Calculations on the SiGe(100) surface (I-4m2) (3.9 Å film, hydrogen-capped) with GGA-PBEsol yield a surface energy relative to the bulk and H2 molecules of 0.253 J/m². Calculations on the (10-11) surface of hexagonal-diamond Ge (P63/mmc) (10.9 Å film, hydrogen-capped) with DFT-LDA (remark: doubtful: it includes the strain energy of another functional's geometry) yield a surface energy relative to the bulk and H2 molecules of 0.200 J/m². Calculations on the (11-20) surface of 2H-SiC (P63mc) (7.7 Å film, hydrogen-capped) with GGA-PBEsol yield a surface energy relative to the bulk and H2 molecules of 0.001 J/m².